Q: What does harmonic transition-state theory on optB88-vdW//rev-vdW-DF2 give for splitting of SiCl(CH₃)₃* into co-products SiCl(CH₃)₂* and CH₃* on the (0001) face of ruthenium (remark: the same calculation in rev-vdW-DF2 missed its lab check on barriers; only an estimate, as no saddle converged; further bonds break past the saddle)?
A: The log10(kf/s⁻¹) at 200 °C is 0.4, the log10(kf/s⁻¹) at 300 °C is 2.2, the log10(kf/s⁻¹) at 400 °C is 3.5, the log₁₀(k_−1/s⁻¹), reverse step, per site with θ = 1 for each reacting adsorbate, T = 300 °C is -5.2 and the log10 of the reaction probability per incident gas molecule at 300 °C is -7.2.